DFT results

Q: What does r²SCAN give for IrO₆SrY₂ in P2₁/c?
A: The average partial charge on strontium by Bader partitioning is 1.57 e, the average partial charge on yttrium by Bader partitioning is 2.22 e, the average partial charge on iridium by Bader partitioning is 1.74 e and the average partial charge on oxygen by Bader partitioning is -1.29 e.

Task: estimate the r2SCAN+rVV10 result for AlBa₃P₃ in Pnma.
Answer: average partial charge on barium by Bader partitioning 1.31 e, average partial charge on aluminum by Bader partitioning 1.95 e and average partial charge on phosphorus by Bader partitioning -1.96 e

Q: What does r²SCAN give for CaYIr4 in F-43m?
A: The average partial charge on calcium by Bader partitioning is 1.35 e, the average partial charge on yttrium by Bader partitioning is 1.78 e and the average partial charge on iridium by Bader partitioning is -0.78 e.

Q: What does r²SCAN give for Ba2Rh3AgSn4 in P-4m2?
A: The average partial charge on barium by Bader partitioning is 1.27 e, the average partial charge on rhodium by Bader partitioning is -0.93 e, the average partial charge on silver by Bader partitioning is -0.42 e and the average partial charge on tin by Bader partitioning is 0.17 e.

Q: What does r²SCAN give for Ba₃O₁₅Ta₄Zr in P4/mbm?
A: The average partial charge on barium by Bader partitioning is 1.63 e, the average partial charge on zirconium by Bader partitioning is 2.70 e, the average partial charge on tantalum by Bader partitioning is 3.04 e and the average partial charge on oxygen by Bader partitioning is -1.32 e.

Q: What does r²SCAN give for Fe₁₀LaSi₂ in Immm?
A: The average partial charge on lanthanum by Bader partitioning is 1.35 e, the average partial charge on iron by Bader partitioning is -0.01 e and the average partial charge on silicon by Bader partitioning is -0.60 e.

Q: What does r²SCAN give for Ca₂Ge₂Rh in P4/mbm?
A: The average partial charge on calcium by Bader partitioning is 1.33 e, the average partial charge on rhodium by Bader partitioning is -0.89 e and the average partial charge on germanium by Bader partitioning is -0.89 e.

Task: estimate the r2SCAN+U+rVV10 result for Ni(HSeO₃)₂·4H₂O in C2/c.
Answer: average partial charge on nickel by Bader partitioning 1.43 e, average partial charge on hydrogen by Bader partitioning 0.65 e, average partial charge on selenium by Bader partitioning 2.07 e and average partial charge on oxygen by Bader partitioning -1.21 e

Q: What does r²SCAN give for half-Heusler AsLiMg?
A: The average partial charge on lithium by Bader partitioning is 0.87 e, the average partial charge on magnesium by Bader partitioning is 1.59 e and the average partial charge on arsenic by Bader partitioning is -2.46 e.

Task: estimate the r2SCAN+rVV10 result for ClEuI in Pnma.
Answer: average partial charge on europium by Bader partitioning 1.54 e, average partial charge on iodine by Bader partitioning -0.72 e and average partial charge on chlorine by Bader partitioning -0.82 e

Q: What does r2SCAN+rVV10 give for Bi₅Ca₂Sn in Cmmm?
A: The average partial charge on calcium by Bader partitioning is 1.37 e, the average partial charge on tin by Bader partitioning is -0.31 e and the average partial charge on bismuth by Bader partitioning is -0.48 e.

Task: estimate the r²SCAN result for FeRh4Zn2In in P4/mmm.
Answer: average partial charge on iron by Bader partitioning 0.76 e, average partial charge on rhodium by Bader partitioning -0.58 e, average partial charge on zinc by Bader partitioning 0.44 e and average partial charge on indium by Bader partitioning 0.71 e